Calculated properties

crystal; symmetry; system; method; remark; result
Cu; No. 225; cleavage fracture on a (100) plane decorated with Mo_Cu substitutional defects, Γ_Mo = 3.92 nm⁻² (1 per 4 primitive 2D cells), cell charge q = 0, cleaved between atomic planes spaced by 1.79 Å; r²SCAN; this method missed its lab check; "E_seg per Mo atom (bulk → relaxed cleavage surface, negative values weaken cohesion) 0.31 eV; relative change in relaxed W_sep vs. the pure crystal 5.6 %"
TiN; No. 225; cleavage fracture on a (100) plane decorated with Mo_Ti substitutional defects, Mo coverage 2.79 nm⁻², i.e. 1 per 4 surface primitive cells, neutral supercell, 2.12 Å interplanar spacing at the cut, both fracture faces terminated by Ti and N; PBEsol on rescaled r²SCAN geometries; not checked against measurements; "E_seg per Mo atom (bulk → relaxed cleavage surface, negative values weaken cohesion) -0.06 eV; relative change in relaxed W_sep vs. the pure crystal -0.9 %; relaxed work of separation W_sep (both surfaces combined) 2.95 J/m^2"